| compound | symmetry | theory | remark | result |
|---|---|---|---|---|
| trigonal La$_3$ON$_2$ | P$\bar{3}$m1 | DFT-r2SCAN | - | elastic constant (C11) 222 GPa; elastic constant (C12) 84.9 GPa; elastic constant (C13) 86.5 GPa; elastic constant (C33) 206 GPa; elastic constant (C44) 69.3 GPa; elastic constant (C14) 4.3 GPa |
| Hf3RhC | Cmcm | DFT-r2SCAN | - | reflectance (450 nm) 47 %; reflectance (550 nm) 51 %; reflectance (633 nm) 54 %; reflectance (650 nm) 54 % |
| tetragonal Y$_2$Rh$_3$IrSi$_4$ | P$\bar{4}$m2 | DFT-r2SCAN | - | bulk modulus 170 GPa |
| orthorhombic Pd$_2$Pt$_2$Cu | Immm | DFT-r2SCAN | - | absorption of a small sphere in water (400 to 700 nm) 14 μm²/μm³; absorption of a small sphere in water (700 to 1350 nm) 2.5 μm²/μm³ |
| orthorhombic Nd$_2$SnS$_5$ | Pbam | DFT-r2SCAN | 4f levels left out | calculated least direct gap 0.27 eV; calculated band gap with spin-orbit coupling 0.18 eV; calculated least direct gap with spin-orbit coupling 0.25 eV |
| rhombohedral Sr$_2$RhAl$_2$ | R$\bar{3}$m | DFT-r2SCAN | - | field gradient Vzz (Sr) -0.99 ×10²¹ V/m²; field gradient's asymmetry (Sr) 0.00; quadrupole coupling size (Sr) 7.30 MHz; highest NQR line (Sr) 1.22 MHz; field gradient Vzz (Rh) 4.27 ×10²¹ V/m²; field gradient's asymmetry (Rh) 0.00 |
| Y2PS | R-3m | DFT-r2SCAN | - | colour CIELAB (L*) 41; colour CIELAB (a*) -10; colour CIELAB (b*) -23; colour CIELAB (C*) 25 |
| SmCuOTe | P4/nmm | DFT-r2SCAN | - | hole mass (in the ab plane) 0.41 m_e; hole mass (along c) 2.4 m_e |